Computed values

Ag5Sn (C2/m)
functional: DFT (PBEsol)
remark: without LO-TO splitting
top zone-centre optical mode: 166 cm⁻¹

PdCo4 (R-3m, no. 166)
functional: DFT (PBEsol)
remark: without LO-TO splitting
top zone-centre optical mode: 287 cm⁻¹